rhombohedral Pb₂ZrTiO₆ (lead zirconate titanate 50/50) in R3m, substitutional molybdenum on the lead site (MoPb), lattice site of multiplicity 3 and Wyckoff letter a, bonded to 9 O, bond lengths averaging 2.77 Å
functional: DFT-HSE06
remark: this charge state isn't settled
magnitude of the Mo displacement from its lattice site for defect charge +1: 1.02 Å